Simulation summary

crystal, symmetry, theory, result
yttrium oxyorthogermanate, "Pnma, no. 62", r²SCAN, average QTAIM atomic volume of Y 12.4 Å3; average QTAIM atomic volume of Ge 7.3 Å3; average QTAIM atomic volume of O 14.5 Å3
HfTiAg2Ge4, P4mm, r²SCAN, average QTAIM atomic volume of Hf 14.5 Å3; average QTAIM atomic volume of Ti 11.2 Å3; average QTAIM atomic volume of Ag 17.0 Å3; average QTAIM atomic volume of Ge 19.4 Å3
Li7(NH)3(NH2), Pna21, r²SCAN, average QTAIM atomic volume of Li 3.2 Å3; average QTAIM atomic volume of N 21.2 Å3; average QTAIM atomic volume of H 4.2 Å3
RbCuF₄, "P2₁/c, no. 14", r²SCAN, average QTAIM atomic volume of Rb 26.3 Å3; average QTAIM atomic volume of Cu 7.6 Å3; average QTAIM atomic volume of F 14.3 Å3